First-principles data

Within r2SCAN, SrLa2SnO6 [R3] (remark: without LO-TO splitting) is found to have a highest zone-center phonon frequency of 599 cm-1. HgZn3Se2Te2 [P3m1, no. 156] was studied in SevenNet-0+D3(BJ) (machine-learned potential) (remark: without LO-TO splitting), where its highest zone-center phonon frequency equals 205 cm-1. TaWS3Te [P3m1, no. 156] (+1% [1-100] uniaxial strain) was studied in rVV10 (remark: without LO-TO splitting), where its highest zone-center phonon frequency equals 374 cm-1. Within LDA, NiCuTe [F-43m, no. 216] ((001) in-plane biaxial strain of -3%, no out-of-plane cell relaxation) (remark: without LO-TO splitting) is found to have a highest zone-center phonon frequency of 263 cm-1. Within MACE-MPA-0 (machine-learned potential), BaPtPb3 [I4mm, no. 107] (remark: without LO-TO splitting) is found to have a highest zone-center phonon frequency of 126 cm-1. Within rev-vdW-DF2, silicon(IV) iodide [I-42m, no. 121] (remark: without LO-TO splitting) is found to have a highest zone-center phonon frequency of 385 cm-1. HfV2S4 [Imma] was studied in PBEsol (remark: without LO-TO splitting), where its highest zone-center phonon frequency equals 394 cm-1. TiCr2 [Fd-3m, no. 227] ((001)-plane biaxial strain: +3%) was studied in LDA (remark: without LO-TO splitting), where its highest zone-center phonon frequency equals 421 cm-1. Within PET-MAD-S 1.6 (machine-learned potential), Cd3HgZn2Te6 [Cm, no. 8] ((100)-plane biaxial strain: +1%) (remark: without LO-TO splitting) is found to have a highest zone-center phonon frequency of 174 cm-1. SbN9 [R-3] (at 4 GPa) was studied in r2SCAN+D3(BJ) (remark: without LO-TO splitting), where its highest zone-center phonon frequency equals 2232 cm-1. Pt2AgZn [P4/mmm, no. 123] (pressure: 6 GPa) was studied in PBEsol (remark: without LO-TO splitting), where its highest zone-center phonon frequency equals 236 cm-1. ScPtRhZn [I-4m2, no. 119] was studied in MACE-MPA-0 (machine-learned potential) (remark: without LO-TO splitting), where its highest zone-center phonon frequency equals 233 cm-1. Within r2SCAN, In2GaAlAs4 [P3m1, no. 156] (at the lattice parameters of In2GaAlP4) (remark: without LO-TO splitting) is found to have a highest zone-center phonon frequency of 407 cm-1. Within LDA, BaZnAsF [P4/nmm, no. 129] (remark: without LO-TO splitting) is found to have a highest zone-center phonon frequency of 286 cm-1. Within PBEsol, PbSi3 [Fmm2, no. 42] (remark: without LO-TO splitting) is found to have a highest zone-center phonon frequency of 460 cm-1. MgIn2ZrN4 [I-42m] was studied in HSE06 (remark: without LO-TO splitting), where its highest zone-center phonon frequency equals 705 cm-1.